Calculated properties

Formula	Space group	Theory	Result	experimental value
TiTaRu2	Fm-3m	DFT (r2SCAN)	calculated density 11.87 g/cm3; E_coh 6.92 eV per atom; density of states at the Fermi energy 0.783 per eV per atom	-
Hf5NSi3	P6_3/mcm	r2SCAN+rVV10	calculated density 11.39 g/cm3; energy above the lowest-energy combination of other phases -17 meV per atom; E_coh 6.99 eV per atom; density of states at the Fermi energy 0.30 per eV per atom	-
AlB4Cr4	Immm	DFT (r2SCAN)	calculated density 5.83 g/cm3; energy above the lowest-energy combination of other phases -9 meV per atom; E_coh 5.12 eV per atom; density of states at the Fermi energy 0.33 per eV per atom	-
Ruddlesden-Popper barium orthoplumbate	I4/mmm	r2SCAN+rVV10	calculated density 7.37 g/cm3; energy above the lowest-energy combination of other phases -21 meV per atom; E_coh 4.97 eV per atom	density = 7.34 g/cm³ (tetragonal)
(HBr)(HI)2	Cmc21	r2SCAN+rVV10	calculated density 3.59 g/cm3; E_coh 1.98 eV per atom	-
La6PbSn	Fm-3m	DFT (r2SCAN)	calculated density 7.39 g/cm3; energy above the lowest-energy combination of other phases 7 meV per atom; E_coh 4.23 eV per atom; density of states at the Fermi energy 1.27 per eV per atom	-
LaScS3	Pnma	r2SCAN+rVV10	calculated density 4.11 g/cm3; energy above the lowest-energy combination of other phases -25 meV per atom; E_coh 5.95 eV per atom	-
Ti2TaGe2	Pmc21	DFT (r2SCAN)	calculated density 8.72 g/cm3; energy above the lowest-energy combination of other phases 43 meV per atom; E_coh 5.60 eV per atom; density of states at the Fermi energy 0.46 per eV per atom	-
Al3F13In2K2	P-1	r2SCAN+rVV10	calculated density 3.73 g/cm3; energy above the lowest-energy combination of other phases 19 meV per atom; E_coh 4.85 eV per atom	-
HgV2O6 (mercury(II) metavanadate)	P-1	r2SCAN+rVV10	calculated density 5.71 g/cm3; energy above the lowest-energy combination of other phases 29 meV per atom; E_coh 5.15 eV per atom	-
BiCuSr	P6_3/mmc	DFT (r2SCAN)	calculated density 7.20 g/cm3; energy above the lowest-energy combination of other phases 36 meV per atom; E_coh 3.30 eV per atom; density of states at the Fermi energy 0.01 per eV per atom	-
BrLaSe	Pnma	r2SCAN+rVV10	calculated density 5.83 g/cm3; energy above the lowest-energy combination of other phases 33 meV per atom; E_coh 5.10 eV per atom	-
Li10O15Si3Ti2	Cmc2_1	DFT (r2SCAN)	calculated density 2.64 g/cm3; energy above the lowest-energy combination of other phases 36 meV per atom; E_coh 5.48 eV per atom	-
Y4Se5	I4/m	DFT (r2SCAN)	calculated density 5.30 g/cm3; energy above the lowest-energy combination of other phases 9 meV per atom; E_coh 5.38 eV per atom; density of states at the Fermi energy 0.34 per eV per atom	-
Li2MoO4 (lithium molybdate)	P-42m	DFT (r2SCAN)	calculated density 3.18 g/cm3; E_coh 5.13 eV per atom	Li2MoO4 (R-3): density = 3.03 g/cm³ (single crystal)
gugiaite (BeCa2O7Si2)	-	DFT (r2SCAN)	calculated density 3.12 g/cm3; energy above the lowest-energy combination of other phases -11 meV per atom; E_coh 6.34 eV per atom	density = 3.113 g/cm³ (gugiaite, X-ray density)
La2SnSr	P4/mmm	DFT (r2SCAN)	calculated density 5.90 g/cm3; energy above the lowest-energy combination of other phases 134 meV per atom; E_coh 3.66 eV per atom; density of states at the Fermi energy 0.94 per eV per atom	-
LiBC (lithium borocarbide)	P6_3/mmc	r2SCAN+rVV10	calculated density 2.18 g/cm3; E_coh 5.66 eV per atom	-
Br2HK	Pnma	r2SCAN+rVV10	calculated density 2.96 g/cm3; energy above the lowest-energy combination of other phases 26 meV per atom; E_coh 2.68 eV per atom	-
Cs2Cu2SnTe4	C222	r2SCAN+rVV10	calculated density 5.66 g/cm3; energy above the lowest-energy combination of other phases 72 meV per atom; E_coh 3.14 eV per atom	-
scheelite-type lutetium arsenate	-	DFT (r2SCAN)	calculated density 7.76 g/cm3; energy above the lowest-energy combination of other phases 8 meV per atom; E_coh 5.67 eV per atom	-
AsIn2Y5	Amm2	DFT (r2SCAN)	calculated density 5.62 g/cm3; energy above the lowest-energy combination of other phases 48 meV per atom; E_coh 4.31 eV per atom; density of states at the Fermi energy 0.56 per eV per atom	-
ZrCuSiAs-type AsLaOZn	-	r2SCAN+rVV10	calculated density 6.54 g/cm3; energy above the lowest-energy combination of other phases -135 meV per atom; E_coh 5.06 eV per atom	-
OsPSb	Pmn2_1	DFT (r2SCAN)	calculated density 10.51 g/cm3; energy above the lowest-energy combination of other phases 53 meV per atom; E_coh 4.96 eV per atom	-